DFT results

We ran DFT-PBEsol on tetragonal Sc2AgCu [P4mm, tetragonal] and found that its volume is 18 Å3/atom.

We ran DFT-PBE on monoclinic ordered Ga0.5Al1.5O3 [Cm, monoclinic] (uniaxial strain ∥ [001]: -0.8%) and found that its harmonic mean of the directional hole effective masses is 3.817 mₑ.

When hexagonal YMn6Ge6 [P6/mmm, hexagonal] is calculated with DFT-PBE, the E_form is -0.3 eV per atom.

We ran DFT-PBEsol on cubic AgF [Pm-3m, cubic] ((001) plane strained biaxially by -1%) (remark: doubtful) and found that its density of states within about 0.2 eV of the Fermi energy is 0.148 states/eV per atom.

We ran MACE-MPA-0+D3(BJ) (machine-learned potential) on orthorhombic LaAlO3 [Imma, orthorhombic] (+2% strain along the [001] axis, no transverse cell relaxation) and found that its strain energy E_s is 4.944 meV atom⁻¹ and its uniaxial stress (tension positive) is 7.118 GPa.

We ran DFT-r2SCAN on cubic SrHg [Pm-3m, cubic] (remark: without LO-TO splitting) and found that its highest optical phonon frequency at Γ is 88 cm^-1.

We ran DFT-PBEsol on trigonal Ru6Ir [P-3m1, trigonal] ((10-10) plane strained biaxially by +0.8%) and found that its density of states within about 0.4 eV of the Fermi energy is 0.839 states/eV per atom, its strain energy E_s is 3.590 meV atom⁻¹ and its average of the two in-plane principal stresses (tension taken as positive) is 5.591 GPa.

We ran r²SCAN+D3(BJ) on orthorhombic AlBN2 [Pmm2, orthorhombic] (pressure: 1 GPa) and found that its volume is 11 Å3/atom.

Experiment gives unstrained Fe (γ, Fm-3m) an ordered moment of 0.7 μB (for Fe, neutron diffraction). We ran DFT-PBE on tetragonal Fe [I4/mmm, tetragonal] (+2% (001) biaxial strain, out-of-plane dimension fixed) and found that its density of states within about 0.4 eV of the Fermi energy is 1.396 states/eV per atom, its largest on-site spin moment is 1.671 μ_B, its strain energy E_s is 13.72 meV atom⁻¹ and its average of the two in-plane principal stresses (tension taken as positive) is 10.03 GPa.

When orthorhombic Al2B2N3Sb [Pmm2, orthorhombic] is calculated with DFT-PBE, the computed E_gap is 0.0 eV.

In experiments on AgGaSe2 (I-42d), the bulk modulus is 65 GPa (chalcopyrite). When chalcopyrite AgGaSe2 is calculated with DFT-PBE, the bulk elastic modulus is 51 GPa.

When cubic GeO2 [Pa-3, cubic] (pressure: 3 GPa) is calculated with DFT-PBEsol, the lowest optical phonon frequency at Γ (imaginary shown as negative) is 179.1 cm^-1.

We ran PET-OMat-S (machine-learned potential) on orthorhombic NiSi [Pmmn, orthorhombic] ((001) plane strained biaxially by -0.75%) and found that its lowest optical phonon frequency at Γ (imaginary shown as negative) is 187.4 cm^-1.

We ran DFT-PBE on trigonal GaAlBN3 [P3m1, trigonal] (pressure: 4.5 GPa) and found that its volume change is -2.033 %.

When WC-type NbN [P-6m2, hexagonal] (+1% (0001) biaxial strain, out-of-plane dimension fixed) is calculated with DFT (LDA) (remark: without LO-TO splitting), the highest optical phonon frequency at Γ is 541 cm^-1.

We ran DFT (LDA) on monoclinic ordered WS0.75Se1.25 [Pm, monoclinic] (+1.2% shear, axes [010] and [001]) and found that its harmonic mean of the directional hole effective masses is 0.777 mₑ, its strain energy E_s is 0.176 meV atom⁻¹ and its σ_shear is 0.252 GPa.